First-principles data

With GGA-PBE, we obtain for CuAlMo2Se8 [P2] an electronic density of states near the Fermi level (within about 0.4 eV) of 0.604 states/eV per atom.

Calculations on SnMoO4 [Cmmm] (+3.6% shear, axes [010] and [100]) with SevenNet-l3i5 (machine-learned potential) yield an E_strain of 1.593 meV atom⁻¹ and a stress in shear of 1.147 GPa.

With GGA-PBE, we obtain for a two-dimensional (2D) nanosheet of Pb3CaI8 a CBM depth below vacuum of 3.7 eV.

Calculations on ZnSiSb2 [P3m1] (+1.2% uniaxial strain along [0001]) with SevenNet-0 (machine-learned potential) yield an E_strain of 0.708 meV atom⁻¹ and a uniaxial stress σ (positive in tension) of 0.664 GPa.

With r²SCAN+rVV10, we obtain for NiMn [Amm2] (at 15 GPa) an electronic density of states near the Fermi level (within about 0.4 eV) of 0.918 states/eV per atom and a largest local magnetic moment (spin contribution) of 2.818 μ_B.

Calculations on Sr4GeBr4 [P-43m] with GGA-PBE yield an atomic volume of 41 Å³/atom.

With r²SCAN, we obtain for Co2Hf [Fd-3m] (at 3 gigapascals) (remark: without LO-TO splitting) a highest optical phonon frequency at Γ of 335 cm⁻¹.

Calculations on ZrO2 [P42/nmc] with MACE-MPA-0 (machine-learned potential) yield a relative energy E_rel (reference: Pca21 structure) of 18.70 meV atom⁻¹.

With RPBE, we obtain for MgSiNSb [P3m1] (-2% axial strain in the [0001] direction) (remark: without LO-TO splitting) a highest optical phonon frequency at Γ of 845 cm⁻¹.

Calculations on CuCs2F4 [I4/mmm] with GGA-PBE (remark: doubtful: the cells may be in different spin or electronic states, so their differences needn't come from the stated change) yield an electronic density of states near the Fermi level (within about 0.2 eV) of 0.152 states/eV per atom.

With LDA, we obtain for wurtzite Si0.5Ge0.5 [P63mc] a density of 3.998 g cm⁻³, an average nearest-neighbor distance of 2.382 Å, an a of 3.881 Å, a cell length c of 6.412 Å and a d_min(Si–any atom) of 2.382 Å.

Calculations on ordered Ga1.5Al0.5BN3 [Amm2] with SevenNet-0 (machine-learned potential) (remark: doubtful: it includes the strain energy of another functional's geometry) yield an enthalpy of formation of -0.3 eV atom⁻¹.